Simulation summary

HSE06 run on W on Ga's site near the interface of amorphous Al2O3 on amorphous InGaZnO4, 2.6 Å into the amorphous InGaZnO4 from interface 2 (remark: one site in one model; shallow levels aren't counted; includes a wider rearrangement of the stack) finished: stable charge state across the a-InGaZnO4 band gap = 3 e